Calculated properties

According to r2SCAN, La2Ag3Zn in Pmm2 has a mean Bader atomic volume of lanthanum of 23.7 Å^3, a mean Bader atomic volume of silver of 25.5 Å^3 and a mean Bader atomic volume of zinc of 21.4 Å^3.
According to r2SCAN, monoclinic HfCrSb4 in Cm, #8 has a plasma energy ħω_p of 2.48 eV, a r.m.s. Fermi speed of 3.47 ×10⁵ m/s, a ρ0 × λ of 30.4 ×10⁻¹⁶ Ω m², a lowest Drude plasma frequency of 1.76 eV, a plasma frequency along the direction where it is highest of 2.85 eV and an electrical resistivity times electron mean free path (ρ·λ) for transport along the best axis of 23.7 ×10⁻¹⁶ Ω m².
At the HSE06 level, Cs3ScU2Se6 in C2/m shows a computed band gap Eg of 0.80 eV.
According to r2SCAN+rVV10, orthorhombic KB5O6(OH)4·2H2O in Aea2, #41 has a bulk-to-shear modulus ratio of 2.92, a speed of longitudinal sound waves of 4.76 km s⁻¹, a S-wave velocity VS of 2.31 km s⁻¹, an average elastic wave velocity vm of 2.59 km s⁻¹, a Debye characteristic temperature of 355 K and a κL,min of 1.1 W/mK.
According to r2SCAN, Sc3IrGa3Si2 in P-62m has a R(450 nm) of 53 %, a R(550 nm) of 49 %, a R(633 nm) of 49 % and a R(650 nm) of 49 %.
At the r2SCAN level, tetragonal MgAgSn2 in P4/mmm, #123 shows a V/N of 22.5 Å^3/atom.
At the r2SCAN + SOC level, K2Y(CO3)(PO4) in P21/m shows an energy separation of the spin-split valence bands of 0.00 meV, a valence-band spin-splitting constant of 0.00 eV Å, a SOC-induced conduction-band spin splitting of 0.00 meV and a spin-splitting parameter α of the conduction band of 0.00 eV Å.
At the r2SCAN level, monoclinic SiP2O7 shows an electron density-of-states effective mass of 0.52 m0, a NC (300 K) of 9.5e+18 cm^-3, an energy separation to the next conduction band of 0.56 eV, an effective mass of holes of 5.2 m0, a density-of-states mass md* for holes of 8.1 m0 and a Nv at 300 K of 5.8e+20 cm^-3.
At the r2SCAN level, cubic WPd12 in Im-3, #204 shows a computed Eg (with SOC) of 0.00 eV.
At the r2SCAN level, rhombohedral Y4Ir2Cu in R-3m, #166 shows a worst-axis resistivity scaling figure of merit ρ0 × λ of 15.2 ×10⁻¹⁶ Ω m².
At the r2SCAN+rVV10 level, orthorhombic K2ReOCl5 in Pnma, #62 shows a me* of 4.20 m0.
At the r2SCAN level, tetragonal Cs2GaF5 in P4/mmm, #123 shows a mean Bader atomic volume of cesium of 34.2 Å^3, a mean Bader atomic volume of gallium of 6.5 Å^3 and a mean Bader atomic volume of fluorine of 15.2 Å^3.
According to r2SCAN, Rh3Se8 in R-3 has a small-sphere absorption in water over the 400–700 nm range of 9.3 μm²/μm³ and a small-sphere absorption in water over the 700–1350 nm range of 2.6 μm²/μm³.
According to r2SCAN+U, monoclinic Ce2Br3Cl2 in C2/m, #12 has a distance between the nearest cerium and chlorine atoms of 2.91 Å and a distance between the nearest cerium and bromine atoms of 3.10 Å.
At the r2SCAN level, orthorhombic V12CrSn3 in Pmmm, #47 shows a bulk modulus K of 128 GPa.
According to r2SCAN, rhombohedral Pd4Zn3In in R-3m, #166 has a Fermi-level DOS projected onto Pd 4d orbitals (per eV per Pd atom) of 0.27, a Fermi-level DOS projected onto Zn 3d orbitals (per eV per Zn atom) of 0.008, a Fermi-level DOS projected onto In 5s orbitals (per eV per In atom) of 0.082 and a Fermi-level DOS projected onto In 5p orbitals (per eV per In atom) of 0.67.